hexagonal Laves phase TaFe2, Ru_Fe (site 2 of 2), 12.5% Ru doping / DFT-PBEsol (remark: doubtful) / electronic DOS in a window of about ±0.4 eV centered on the Fermi energy 1.261 states/eV per atom / spin polarization near E_F -2.26 % / net μ_spin per cell 2.012 μB / largest atomic spin magnetic moment 0.785 μB
Sc6CdIn in P-6m2, neutral Cd_Sc (site 2 of 2), periodic cell with 24 atoms / DFT-PBEsol (remark: doubtful) / electronic DOS in a window of about ±0.4 eV centered on the Fermi energy 1.304 states/eV per atom
Ti2Pt2SiGe in P-4m2, Co substituting for Pt, 1 in 8 / DFT-PBEsol (remark: doubtful) / net μ_spin per cell 0.426 μB / largest atomic spin magnetic moment 0.049 μB
CaCN2 (calcium carbodiimide) in R-3m, (11-20) slab, 3.7 Å thick layer / DFT-r2SCAN / mean distance to the closest neighbouring atom 1.494 Å / vertical distance between the film's topmost and bottommost nuclei 1.900 Å / minimum atomic pair distance r_min 1.227 Å
CrPSe4 in C2/m, sheet, number of layers: 2 / rev-vdW-DF2 / largest atomic spin magnetic moment 2.800 μB
SnGe3 in P3m1, neutral Va_Ge (next to 4 Ge), periodic cell with 36 atoms / DFT (LDA) / electronic DOS in a window of about ±0.4 eV centered on the Fermi energy 0.205 states/eV per atom
BiSbSeTe2(010) surface in Cm, 8.5 Å thick layer / WC / valence band maximum below the vacuum level 4.85 eV
Sn2Ge5Si5 in P3m1, neutral Va_Ge (site 1 of 5), periodic cell with 36 atoms / DFT-PBE (remark: doubtful: the moment doesn't fit the electron count, so bands are partly filled on this k-mesh) / calculated energy of the lowest unoccupied state relative to the highest occupied state 0.000 eV / calculated largest energy gap near the Fermi level 0.235 eV